compound, symmetry, case, functional, remark, result, observed
Rb3K3OTe2, "Fmm2, no. 42", -, r2SCAN+D3(BJ)-ATM, -, formation energy -1.22 eV per atom, -
La3RhAl3Sn2, "P-62m, no. 189", -, DFT-r2SCAN, -, volume 24.8 Å³ per atom, -
AlNb2Ru3, P4/mmm, -, PET-OMat-S (machine-learned potential), -, lowest optical phonon at the zone centre (negative if imaginary) 97.23 cm⁻¹, -
cubic perovskite potassium tantalate, -, +1.5% uniaxial strain parallel to [110], DFT-r2SCAN, without LO-TO splitting, highest zone-center phonon frequency 534 cm⁻¹, "unstrained KTaO3 (cubic perovskite, Pm-3m): highest zone-centre phonon = 838 cm⁻¹ (232 K, infrared reflectance)"
Pb4SSe2Te, "R3m, no. 160", pressurized to 6 GPa, GFN1-xTB (tight binding), -, lowest optical phonon at the zone centre (negative if imaginary) 45.92 cm⁻¹, -
MgLaZn2Ge2, "P-3m1, no. 164", -, SevenNet-l3i5 (machine-learned potential), -, formation energy -0.42 eV per atom, -
Tl2SCl4IBr, "I4mm, no. 107", at the lattice parameters of Cs2SCl4IBr, GW (G0W0@HSE06), -, theoretical smallest direct gap 3.626 eV, -
PbGe, "Imm2, no. 44", -, DFT-PBEsol, -, formation energy 0.25 eV per atom, -
Ru2Rh, "C2/c, no. 15", at the lattice parameters of Ru2Ni, DFT-PBEsol, -, "density of states within about 0.2 eV of the Fermi level 0.765 states/eV per atom; resistivity times mean free path, ρλ (mean over directions) 6.413 10⁻¹⁶ Ω m²", -
Sr2AgSb, R-3m, -, DFT-PBEsol, -, shear modulus (Hill average) 25.17 GPa; Young's modulus (Hill average) 61.94 GPa; Poisson's ratio (Hill average) 0.231; longitudinal speed of sound in a polycrystal 3.570 km/s; transverse speed of sound in a polycrystal 2.112 km/s; elastic Debye temperature 224.7 K, -
Zr3Ti3Mn2CoPd3, Cmm2, -, SevenNet-l3i5 (machine-learned potential), -, bulk modulus 137 GPa, -
Y2Zn2Al4SiGe, "Amm2, no. 38", -, DFT-HSE06, -, volume 18.4 Å³ per atom, -
BaSi6N8O, "Imm2, no. 44", -, DFT-r2SCAN, -, static dielectric constant 11.7, -
yttrium pentaphosphide, "P21/m, no. 11", +1.6% uniaxial strain parallel to [010], SG4, without LO-TO splitting, highest zone-center phonon frequency 491 cm⁻¹, -
FeIn2, "Fmmm, no. 69", -, DFT-PBEsol, not the ground state, bulk modulus 71 GPa, -
V2TiMoSi4, "Pmm2, no. 25", -, DFT-HSE06, doubtful: it relaxed to a cell whose proportions differ from the given one's by over 8%, theoretical band gap 0.00 eV, -